First-principles data

cubic TiN(100)/hexagonal CdS(10-10) | r²SCAN+rVV10 | closest atomic contact across the interface: 2.47 Å | interfacial dipole: -1.78 eV
hexagonal Nb2AlC(0001)/tetragonal AlInP2(112) [zincblende (110)] | r²SCAN+rVV10 | closest atomic contact across the interface: 2.47 Å | interfacial dipole: 0.561 eV